Calculated properties

HfC [Fm-3m, no. 225], migration of the iron interstitial by PBEsol on r2SCAN geometries => m_Fe at the TS 0.73 μB
zinc blende InP [F-43m, no. 216], oxygen-hydrogen pair (O_{P}–H_{i}), charge +2, Cs symmetry, local vibrational mode: the 2nd highest of 5, a bend or wag of H across its bond to O by r²SCAN (remark: the structure may be metastable in r2SCAN) => change in harmonic wavenumber upon deuteration at the defect's H site -257.4 cm-1, harmonic frequency ratio r = ω(H)/ω(D) for deuterium substitution of the defect's hydrogen 1.388, ν_harm(¹⁸O) − ν_harm(¹⁶O) for isotopic substitution of the defect O -1.6 cm-1
wurtzite ZnO(10-10) fluorinated to 11.9 F/nm², Br atom (bonded to 2 Zn of the surface; accepting an H bond from O) of reacted HBr (split into Br (on Zn) and H (on O)), coverage 0.75 per nm² by HSE06 ΔSCF on r2SCAN+rVV10 geometries (remark: not checked against measurements; the surface is metastable, as it has a lower form; other products may be lower) => EB(Br 3d5/2) − EB(Br 3d5/2, Br bonded to H in HBr gas) -1.85 eV
interstitial Ba in porous organosilicate glass (SiCOH) (methyl:Si ratio 2:3), charge +2, mean over cells by HSE06 on r2SCAN geometries (remark: not checked against measurements; the glass is a bond-switching model) => migration energy barrier to a distance of 10 Å, referenced to the lowest site 1.34 eV
clean (0001) face of Al2O3 in the alpha phase, surface Al atom (bonded to 3 O, and to S of the adsorbate; 0.5 Å above the adsorbate-free surface's top heavy atom) beside intact adsorbed COS, coverage 0.73 per nm² by r2SCAN ΔSCF on r2SCAN+rVV10 geometries (remark: its lab check passed, but had no case like this) => Al 2p3/2 chemical shift referenced to the substrate's own Al 2p3/2 line 0.49 eV, initial-state part of BE(Al 2p3/2) − BE(substrate Al 2p3/2) 0.29 eV, ΔBE_final(Al 2p3/2) vs. substrate peak 0.20 eV
(101) surface of α-cristobalite SiO2 with 4.9 Q³ silanols per nm², reaction O-SiH(NMe2)2* + OH → O-SiH(NMe2)(NMeCH2)* + H2O (hydrogen abstraction by a radical; following O-H* + SiH(NMe2)3 → O-SiH(NMe2)2* + HNMe2; the grafted Si is bonded to one O of the surface), 1.63 nm² cell by RPBE//r2SCAN+rVV10 (remark: not checked against measurements; no saddle was found; the barrier from the intact adsorbed state is unknown) => overall barrier height including desorption, max(Ej − Ei) over all states i and later states j 0.39 eV
N2(a) → 2 N(a) step on a NiAl(100) slab with Al termination by rev-vdW-DF2 (remark: this method missed its lab check) => activation barrier relative to the adsorbed reactant 0.88 eV, saddle-point energy with respect to the gaseous reactant -0.12 eV
amorphous In-Ga-Zn-O (In:Ga:Zn = 4:1:1), H atom (of a hydroxyl; nearest O at 0.969 and 2.51 Å; its O has Zn at 2.07 Å (which has 5 O), In at 2.25 Å (6 O), In at 2.31 Å (6 O)) at interstitial H (charge -1; as a hydroxyl; nearest metals Zn at 2.4 Å, In at 2.5 Å, Zn at 2.7 Å, In at 2.8 Å and In at 3.0 Å) by r²SCAN (remark: such values missed their lab check, which had only other elements; a learned potential made the glass; it may ionize in a larger cell; metals trap two of the electrons, and in HSE06 such forms are almost never as stable as charge +1) => ²H C_Q 0.286 MHz, EFG asymmetry parameter η 0.01
a single Pt adatom at a close-packed step of Ir(100) by transition-state theory on RPBE with r2SCAN+rVV10's prefactor (remark: the same calculation in r2SCAN+rVV10 missed its lab check on barriers) => per-path rate constant for hopping along the foot of the step at 25 °C 14 s⁻¹, per-path rate constant for hopping along the foot of the step at 100 °C 2700 s⁻¹, per-path rate constant for hopping along the foot of the step at 250 °C 1.1e+06 s⁻¹, per-path rate constant for hopping along the foot of the step at 400 °C 3.1e+07 s⁻¹
β-Si3N4(0001) with surface densities of 6.0 nm⁻² for NH2 and 6.0 nm⁻² for NH, band of the wag of NH2 bonded to Hf and Si (the 3rd highest in wavenumber of 3 such; one mode per cell) at the reacting site before the step N-HfCl3* + N2H4 → N-HfCl2(NHNH2)* + HCl (earlier: HfCl4 binds at N-H and loses Cl as HCl), 1.5 nm² cell by PBEsol (remark: such values missed their lab check in r2SCAN+rVV10; less sure, as it couples to atoms that were held) => harmonic vibrational wavenumber ν̃ 701 cm-1
amorphous InGaZnO4 cooled from the melt at 3 K/ps, O atom (bonded to 2 Ga and 1 Zn; 3.64 Å from the defect) at an O vacancy holding one H (charge +1; as H on metal; the missing O was bonded to 1 In, 1 Ga and 1 Zn; nearest metals Zn at 1.8 Å, In at 2.0 Å, Ga at 2.5 Å, Ga at 3.3 Å and In at 3.7 Å) by HSE06 on r2SCAN geometries (remark: such values missed their lab check; a learned potential made the glass) => nuclear quadrupole coupling constant C_Q of ¹⁷O 5.28 MHz
monoclinic HfO2, indium-silicon pair (In_{Hf}–Si_{Hf}), charge 0, spin 1/2, about C1 symmetry, nucleus: In with 6 O at 2.09 to 2.32 Å, part of the defect, 2.95 Å from the atom with the most spin by PBEsol on HSE06 geometries (remark: a lower, rearranged state exists; the isotropic part lacks core polarization) => ¹¹⁵In isotropic hyperfine constant -3.28 MHz, ¹¹⁵In dipolar hyperfine coupling T (A∥ = A_iso + 2T) 1.48 MHz
TiSi [Pnma], Br trapped at a vacancy of Si, Br next to 5 Ti and 2 Si by r²SCAN => lowest of the three local vibrational mode energies of Br (host atoms fixed) 24 meV, Br vibrational energy ħω (middle of three modes, frozen host lattice) 25 meV, highest vibrational mode energy ħω of Br (host atoms fixed) 31 meV
freestanding rutile-type TiO2 (P42/mnm) nanosheet with (110) faces and a thickness of 6 cation layers, 2×1 cell, bare, doped with 2 Ga for Ti and 1 O vacancy per 38 Å² cell, dopants in the second cation layer by r2SCAN on r2SCAN+rVV10 geometries (remark: not checked against measurements) => solution energy (taking up β-Ga2O3 and giving off rutile TiO2) 0.949 eV per Ga, doping-induced change in the vacuum level difference (dopant-side surface minus opposite surface) 0.41 eV
wurtzite AlN, germanium-magnesium pair (Ge_{Al}–Mg_{Al}), charge 0 by r²SCAN (remark: such values missed their lab check) => initial-state N 1s core-level binding energy shift relative to the pristine crystal for an atom 1.1 Å from the defect center 0.31 eV, initial-state N 1s core-level binding energy shift relative to the pristine crystal for an atom 2.4 Å from the defect center 0.95 eV, initial-state N 1s BE shift vs. pristine bulk (one atom at 2.5 Å from the defect center, lower-valued of 2 distinct environments there) -0.74 eV, initial-state N 1s core-level binding energy shift relative to the pristine crystal for an atom 2.5 Å from the defect center (higher value of 2 inequivalent site types at that distance) 0.92 eV, initial-state N 1s core-level binding energy shift relative to the pristine crystal for an atom 2.6 Å from the defect center -0.62 eV, initial-state N 1s core-level binding energy shift relative to the pristine crystal for an atom 3.3 Å from the defect center 0.89 eV
gaseous InI2, name: indium diiodide by binary-encounter-Bethe (BEB) theory on G0W0 levels//ωB97X-D3(BJ) (remark: not checked against measurements) => ⟨σ_ion v⟩ for Maxwellian electrons at kT_e = 2 eV 1.1e-15 m³/s, ⟨σ_ion v⟩ for Maxwellian electrons at kT_e = 3 eV 7e-15 m³/s, ⟨σ_ion v⟩ for Maxwellian electrons at kT_e = 5 eV 3.6e-14 m³/s, ⟨σ_ion v⟩ for Maxwellian electrons at kT_e = 10 eV 1.5e-13 m³/s
Cd_In-substituted γ-InSe (R3m) at an Cd fraction of 3.12% on the In site, 5.3×10²⁰ cm⁻³, bulk layered crystal, periodic array of neutral dopants, site beside 3 Se and 1 In (in its layer's lower half, along z), at the undoped r2SCAN+rVV10 lattice, site symmetry 3m, no spin-orbit coupling by TASK on r2SCAN+rVV10 geometries (remark: not checked against measurements; another form is close in energy, and other methods may prefer it) => EV − EF 0.300 eV, CBM position above EF 1.760 eV
amorphous Ga-Zn-O with Ga:Zn = 5:1, O atom (bonded to 3 Ga; 3.33 Å from the defect) at interstitial H (charge +1; as a hydroxyl; nearest metals Ga at 2.4 Å, Zn at 2.5 Å, Zn at 2.5 Å, Ga at 2.6 Å and Ga at 2.8 Å) by HSE06 on r2SCAN geometries (remark: such values missed their lab check; a learned potential made the glass) => nuclear quadrupole coupling constant C_Q of ¹⁷O 6.38 MHz
polar o-HfO2 with 12.5% of the cations replaced by Ti, (111) film at +2% biaxial strain, one quasi-random Hf28Ti4O64 cell, uniform polarization reversal with the polar and spacer layers swapping roles by r2SCAN+rVV10 (remark: not checked against measurements) => ferroelectric switching energy barrier 28.4 meV per formula unit, end-point energy difference of the switching path (final minus initial) at fixed dopant arrangement -1.9 meV per formula unit, Ps along c (ΔP/2) 41.6 μC/cm2, spontaneous polarization along the film normal 23.8 μC/cm2
Al8SbAs7 [F-43m], Ba on Al's site, an ordered alloy, on the 16e site with 4 As neighbours at a mean 2.48 Å, with the pure elements as reservoirs by r2SCAN with HSE06 band edges (remark: not converged with the cell's size; not checked against measurements) => defect formation energy at mid-gap 1.42 eV, equilibrium charge state for a mid-gap Fermi level -1 e
gaseous MoCl4(OEt), name: tetrachloro(ethoxo)molybdenum by binary-encounter-Bethe (BEB) theory on G0W0 levels//ωB97X-D3(BJ) (remark: not checked against measurements) => total electron-impact ionization cross section Q_ion(70 eV) 26.1 Å², total electron-impact ionization cross section Q_ion(100 eV) 25.2 Å², total electron-impact ionization cross section Q_ion(200 eV) 19.8 Å², total electron-impact ionization cross section Q_ion(500 eV) 11.5 Å², total electron-impact ionization cross section Q_ion(1000 eV) 6.96 Å²
W [Pm-3n, no. 223], migration of the iodine interstitial, under 1 bar of I2, as if the solution stayed dilute and no compound formed by r2SCAN + harmonic transition-state theory (remark: not checked against measurements; the small cell strains the interstitial, raising its energy; the small cell strains the saddle, raising its energy) => log10 P (permeability in atoms/m/s, T = 100 °C) -157.2, log10 P (permeability in atoms/m/s, T = 400 °C) -79.6, log10 P (permeability in atoms/m/s, T = 800 °C) -43.6
H-decorated V_Ga near the As-terminated interface of Al2O3 on In0.5Ga0.5As(001), 5.4 Å into the In0.5Ga0.5As from interface 1, the upper As-terminated (001) face of In0.5Ga0.5As against Al2O3 by HSE06 (remark: one site in one model; this method missed its lab check) => A_iso(75As) of the atom with the highest spin population, q = -1 314.8 MHz
SnCu3 [Pmmn, no. 59], (001) surface, D0a structure, axes b < c < a, 19.1 Å slab, relaxed in the 1×1 cell, cut between atomic planes 1.51 Å apart, with Sn outermost on both sides, for the Cu atom 0.97 Å below the outermost atom by r²SCAN => outward displacement from the ideal bulk position 0.03 angstrom, lateral atomic relaxation from the bulk-truncated position 0.01 angstrom, net Bader charge -0.10 e, closest Cu–Cu separation 2.563 angstrom
amorphous-phase Zn2SiO4, reaction Si-O + NH3 → Si-NH2 + H-O of one molecule with one Si-O bond, at one 1.64 Å bond picked as typical, with the attacked Si bonded to 4 O, and the leaving O to 1 Si and 2 Zn at angles of 121° and 125° to the bond by r2SCAN+rVV10 (remark: this method missed its lab check on reaction energies; a learned potential made the glass; other bonds change too; the search is unsure in glasses with a metal) => overall reaction energy from the free gas molecule and guest-free glass to the product (negative if downhill) 1.20 eV
Pd_2 cluster on Si(100)-(2×1) with H on both dimer atoms, one apiece, lowest form found, including any reaction with the surface by r2SCAN+rVV10 (remark: this method missed its lab check; an atom lies within the surface; it reacts with the surface, and a lower structure may well be missing) => energy gain per atom on clustering of isolated adatoms (positive if clustering is favorable) -0.05 eV, per-atom atomization energy of the supported cluster, to free atoms and the bare surface 4.01 eV
Al3Zr [I4/mmm], free-standing 1.22 nm thick (101) film, D023 structure, 25 atomic layers, both faces Al-terminated and cut 0.49 Å above the next Al layer, 300 K, current along [010] by PBEsol on rescaled r2SCAN geometries (remark: not checked against measurements) => width-normalised ballistic conductance for a chemical potential shift of -0.2 eV 6.91 G₀/nm, width-normalised ballistic conductance for a chemical potential shift of -0.1 eV 6.91 G₀/nm, width-normalised ballistic conductance for a chemical potential shift of +0.1 eV 5.26 G₀/nm, width-normalised ballistic conductance for a chemical potential shift of +0.2 eV 5.05 G₀/nm
MoSSe bilayer sliding from AbA BcB to AbA CaC stacking, lower layer Se-Mo-S and upper layer S-Mo-Se from the bottom, at +4% biaxial strain, sites lettered from the bottom, anions in capitals by optB86b-vdW (remark: not checked against measurements; sensitive to the choice of valence shells) => line energy of a shear domain wall in the Frenkel-Kontorova model 0.861 eV/nm, tensile domain-wall energy per unit length in the FK model 1.393 eV/nm, FK-model width of a tensile domain boundary 5.31 nm
exchange reaction RuH(O)F3(g) + SiH4(g) → RuH2(O)F2(g) + SiH3F(g) by ωB97X-D3(BJ) => length of the newly formed Si–F bond in the second product 1.61 angstrom, Mayer bond order between the newly bonded Si and F atoms in the second product 1.06, q_Hirshfeld(Si) in product 2 0.43 e
IrAl3 [P6_3/mmc, no. 194], freestanding 0.43-nm-diameter nanowire oriented along the [2-1-10] direction, 4 atoms per repeat, as Al3Ir by PBEsol on rescaled r2SCAN geometries (remark: not checked against measurements; run without spin, though it may be magnetic) => excess energy with respect to bulk at 0 K 1.760 eV/atom, (E − E_bulk)/A at 0 K (A the nominal surface area) 1.97 J/m²
Mo [Im-3m], cleavage through a sheet of Pb on Mo sites in the (100) plane, 2.52 Pb per nm² or 1 per 4 primitive cells of the plane, neutral cell, cut between atomic planes 1.58 Å apart by r²SCAN (remark: not checked against measurements; r2SCAN probably overstates the clean faces' magnetism) => change in rigid work of separation per Pb atom relative to the pure crystal -3.67 eV, ideal cleavage strength (rigid separation) 34.8 GPa, relative shift of the maximum traction from the pure-crystal value -18.8 %
pre-reaction complex of the gas-phase ligand exchange TaF5 + SiCl(CH3)3 → TaClF4 + SiF(CH3)3, singlet by PW6B95-D3(BJ)//ωB97X-D3(BJ) (remark: not checked against measurements) => H(298 K) − ΣH(free reactants, 298 K) -51.3 kJ mol⁻¹